DFT results

1. free pair of neutral rhenium and thallium atoms, energetically lowest electronic state obtained: scalar-relativistic r2SCAN energy difference ΔE between the second-lowest and lowest electronic configurations found at a separation of 0.45 Å 0.70 eV, energy difference ΔE between the second-lowest and lowest electronic configurations found at a separation of 0.6 Å 0.63 eV, energy difference ΔE between the second-lowest and lowest electronic configurations found at a separation of 0.7 Å 0.54 eV, energy difference ΔE between the second-lowest and lowest electronic configurations found at a separation of 0.8 Å 0.34 eV, energy difference ΔE between the second-lowest and lowest electronic configurations found at a separation of 0.9 Å 0.03 eV, energy difference ΔE between the second-lowest and lowest electronic configurations found at a separation of 1 Å 0.37 eV
2. free pair of neutral lanthanum and lead atoms, energetically lowest electronic state obtained: scalar-relativistic r2SCAN energy difference ΔE between the second-lowest and lowest electronic configurations found at a separation of 0.4 Å 0.29 eV, energy difference ΔE between the second-lowest and lowest electronic configurations found at a separation of 0.45 Å 0.40 eV, energy difference ΔE between the second-lowest and lowest electronic configurations found at a separation of 0.5 Å 0.08 eV, energy difference ΔE between the second-lowest and lowest electronic configurations found at a separation of 0.7 Å 0.98 eV, energy difference ΔE between the second-lowest and lowest electronic configurations found at a separation of 0.8 Å 0.27 eV, energy difference ΔE between the second-lowest and lowest electronic configurations found at a separation of 0.9 Å 0.10 eV